Calculated properties

At the DFT (PBEsol) level, a single Ag adatom on α-cristobalite SiO2(101) with 4.9 F per nm² (prior to any reaction with the substrate) (remark: the same calculation in r2SCAN+rVV10 missed its lab check) shows an E_bind vs. free atom (> 0 if bound) of 0.05 eV.
According to PBE0-D3(BJ), gaseous Zr(NMe2)3(SMe) has a dipole moment of 2.61 D, a HOMO energy, E_HOMO of -5.95 eV, a computed ΔE_HOMO-LUMO of 5.47 eV, a ZPE of 742.0 kJ mol⁻¹, a standard-state entropy at 298 K of 612 J/(mol K) and a harmonic wavenumber of the strongest infrared band of 2971 cm-1.